compound  space group  system  theory  result
NaInW2O8  P2/c  -  a learned potential, on slabs that it relaxed and DFT didn't  mean surface energy of the equilibrium shape, from slabs that a learned potential relaxed and DFT didn't 0.74 J/m²; share of the equilibrium shape on its main form of face, from slabs that a learned potential relaxed and DFT didn't 24 %; flatness of the equilibrium shape, from slabs that a learned potential relaxed and DFT didn't 1.15; elongation of the equilibrium shape, from slabs that a learned potential relaxed and DFT didn't 1.368; sphericity of the equilibrium shape, from slabs that a learned potential relaxed and DFT didn't 0.91
magnesium hafnium bromide (MgHfBr6)  R-3, No. 148  (10-11) slab  r2SCAN+rVV10  surface energy 0.20 J/m²